Computed values

Formula & Symmetry & System & Method & Remark & Result \\
\hline
Al5N2PAs2 & R3m & - & PBEsol & without LO-TO splitting & maximum zone-center phonon frequency (no LO-TO splitting) 682 cm-1 \\
Pb$_5$Sn$_2$S$_5$Se$_2$ & R3m, No. 160 & - & PBEsol & without LO-TO splitting & maximum zone-center phonon frequency (no LO-TO splitting) 232 cm-1 \\
YPdCdGe2 & F222 & - & r²SCAN & - & unit-cell parameter a 5.885 Å; cell parameter along the b axis 5.893 Å; unit-cell parameter c 11.21 Å; density ρ 7.740 g/cm³; average nearest-neighbor distance ⟨d$_{NN}$⟩ 2.646 Å; mean bond length at the Cd site for 8-fold coordination 2.786 Å \\
AlInGa4P4Sb2 & P1 & - & PBEsol & doubtful: it relaxed to a cell whose proportions differ from the given one's by over 8% & mean electronic dielectric constant ε$_∞$ 12.57; n$_∞$ (orientational average) 3.545 \\
Co2AgAl & P3m1 & +1% uniaxial strain along [1-100] & AM05 & - & calculated band gap 0.00 eV \\
3R-NbS2 & R3m & +1% biaxial strain in the (0001) plane & optB88-vdW & - & softest optical mode frequency at q = 0 (negative if unstable) 201.8 cm-1 \\
SrMgZnSi$_2$ & I$\bar{4}$m2, No. 119 & - & PBEsol & without LO-TO splitting & maximum zone-center phonon frequency (no LO-TO splitting) 400 cm-1 \\
TiNiGe & Pnma & -2% uniaxial strain along [010] & r²SCAN & - & distance from Ge to its farthest first-shell neighbor 2.659 Å; mean ε$_{trans}$ 0.657 % \\
Ba$_2$HgGe & Fm$\bar{3}$m, No. 225 & - & PBEsol & - & VRH Poisson's ratio 0.247; polycrystalline longitudinal elastic wave velocity v$_l$ 2.924 km/s; shear sound speed (polycrystalline) 1.694 km/s; Debye characteristic temperature from elastic data 175.2 K; average band velocity magnitude at E$_F$ 3.615 10⁵ m/s \\
VRuIrGa & F$\bar{4}$3m, No. 216 & - & PBEsol & - & N(E) within ~0.2 eV of E$_F$ 0.997 states/eV per atom; average band velocity magnitude at E$_F$ 1.615 10⁵ m/s; spin polarisation of the electronic states near the Fermi level 76.42 %; shear modulus (VRH average) 76.61 GPa; Young's modulus (Voigt–Reuss–Hill average) 209.4 GPa; C$_{11}$ 320.3 GPa \\
Pd$_7$Pb & I4/mmm, No. 139 & - & GFN1-xTB (tight binding) & - & C$_{44}$ 44.71 GPa; VRH Poisson's ratio 0.402; polycrystalline longitudinal elastic wave velocity v$_l$ 3.889 km/s; shear sound speed (polycrystalline) 1.576 km/s; Debye characteristic temperature from elastic data 209.3 K \\
Ba$_2$MgTe$_2$Cl$_2$ & I4/mmm, No. 139 & - & PBEsol & - & softest optical mode frequency at q = 0 (negative if unstable) -47.68 cm-1; mean electronic dielectric constant ε$_∞$ 4.818; n$_∞$ (orientational average) 2.195; linear birefringence (e-ray index minus o-ray index) -0.254 \\